According to r²SCAN, an In atom (bonded to 5 O; 3.96 Å from the defect) at interstitial H (charge -1; as H on metal; nearest metals In at 1.8 Å, In at 1.9 Å, In at 2.6 Å, Zn at 3.2 Å and In at 3.6 Å) in amorphous phase of InGaZnO4 (270 K/ps quench) (remark: not checked against measurements; a learned potential made the glass; usually not the lowest form at this charge; without the cell's charged background, about 0.2 eV higher per unit of positive charge; with the core hole its sign may differ) has an initial-state In 1s binding-energy shift (relative to its element's mean in the defect-free film) of 0.62 eV and an initial-state In 1s binding-energy shift (relative to the same atom without the defect) of 0.08 eV.